First-principles data

We ran r²SCAN+rVV10 on Te2Se (P63mc, #186) and found that its calculated density is 6.05 g cm⁻³, its energy relative to the most stable decomposition products is 54 meV per atom and its cohesive energy per atom is 2.51 eV atom⁻¹.

We ran DFT-r2SCAN on InHf29N40 (Cm, #8) and found that its volume per atom is 13.2 Å3/atom.

We ran DFT-r2SCAN on Li7Zn4InSi4S16 (P2) and found that its calculated density is 2.68 g cm⁻³, its energy relative to the most stable decomposition products is 88 meV per atom and its cohesive energy per atom is 3.70 eV atom⁻¹.

We ran DFT-HSE06 on Ga4SbAsP2 (Pc, #7) and found that its calculated min. direct gap is 1.51 eV and its calculated band gap with SOC is 1.41 eV.